DFT results

Q: What does r²SCAN give for Ba2SrWO6 (Fm-3m)?
A: The mean Bader basin volume (Ba) is 24.5 Å³, the mean Bader basin volume (Sr) is 14.8 Å³, the mean Bader basin volume (W) is 8.4 Å³ and the mean Bader basin volume (O) is 14.6 Å³.